Calculated properties

At the PBEsol level, Si: the Si(001) surface with 1 C, 2 O and 3 H added, structure ce36dc shows an energy relative to the starting structure of 0.61 eV.